Computed values

* Zn3Au2La3 (space group Cmcm): DFT-r2SCAN La 5d contribution to N(E_F) in states per eV per La atom 1.22, La 4f contribution to N(E_F) in states per eV per La atom 0.15, Au 5d contribution to N(E_F) in states per eV per Au atom 0.068, Zn 3d contribution to N(E_F) in states per eV per Zn atom 0.009
* Ga4CuY (space group Cmcm): DFT-r2SCAN Y 4d contribution to N(E_F) in states per eV per Y atom 0.47, Cu 3d contribution to N(E_F) in states per eV per Cu atom 0.096, Ga 4s contribution to N(E_F) in states per eV per Ga atom 0.085, Ga 4p contribution to N(E_F) in states per eV per Ga atom 0.21
* Au3Ag2Mg (space group Cmmm): DFT-r2SCAN Ag 4d contribution to N(E_F) in states per eV per Ag atom 0.042, Au 5d contribution to N(E_F) in states per eV per Au atom 0.070
* Ba2NiAs2 (space group C2/m): r2SCAN+rVV10 Ba 5d contribution to N(E_F) in states per eV per Ba atom 0.25, Ni 3d contribution to N(E_F) in states per eV per Ni atom 1.40, As 4s contribution to N(E_F) in states per eV per As atom 0.015, As 4p contribution to N(E_F) in states per eV per As atom 0.53